Computed values

## Ra2LuSbO6 in #225
r²SCAN results
energy above hull (E_hull): 0.0 meV atom⁻¹
cohesive energy: 5.56 eV per atom
calculated density: 9.28 g/cc
formation energy E_f calculated with spin–orbit coupling (SOC): -2.867 eV per atom

## Tl3Mg2UTe6 in #12
r²SCAN+rVV10 results
C44: 24.5 GPa
C55: 24.1 GPa
C66: 16.1 GPa
C15: -8.7 GPa
C25: 8.0 GPa
C35: 0.1 GPa

## Ca4MgAg3 in #123
r²SCAN results
bandwidth of hyperbolic dispersion: 0.00 eV
mean imaginary dielectric constant ε₂ due to interband transitions at wavelengths of 800 to 2500 nm: 6.0

## UCo2Si2 in #139
r²SCAN results
principal component of the electric field gradient at the cobalt site: -1.48 ×10²¹ V/m²
EFG asymmetry parameter η at the Co site: 0.00
modulus of the cobalt nuclear quadrupole coupling e²Qq/h: 15.0 MHz
highest nuclear quadrupole resonance frequency of cobalt: 3.22 MHz
principal component of the electric field gradient at the silicon site: 2.39 ×10²¹ V/m²
EFG asymmetry parameter η at the Si site: 0.00

## Ni3O(OH)4 in #164
HSE06 results
maximum absolute local magnetic moment on Ni (atomic-sphere integration): 1.73 Bohr magnetons

## MgZrAgSn in Pmmm
r²SCAN results
modulus of the zirconium nuclear quadrupole coupling e²Qq/h: 5.93 MHz
highest nuclear quadrupole resonance frequency of zirconium: 1.73 MHz
principal component of the electric field gradient at the silver site: 7.56 ×10²¹ V/m²
EFG asymmetry parameter η at the Ag site: 0.65
principal component of the electric field gradient at the tin site: 22.2 ×10²¹ V/m²
EFG asymmetry parameter η at the Sn site: 0.16

## LaAcCrN4 in #11
r²SCAN results
first-neighbor distance r(Cr–N): 1.71 angstrom
first-neighbor distance r(La–N): 2.48 angstrom
first-neighbor distance r(Ac–N): 2.66 angstrom

## C10H8IN3NiO in #12
r²SCAN+rVV10 results
average Bader volume of Ni: 13.5 Å³
average Bader volume of C: 10.5 Å³
average Bader volume of O: 17.9 Å³
average Bader volume of N: 13.1 Å³
average Bader volume of H: 6.5 Å³
average Bader volume of I: 47.9 Å³